rhombohedral ordered Mg0.8Zn0.2O (R-3m, No. 166), Ag_Zn center, 1 in every 4 substituted; r2SCAN meta-GGA; M_tot per cell: 1 Bohr magnetons; largest local spin magnetic moment μ_spin: 0.427 Bohr magnetons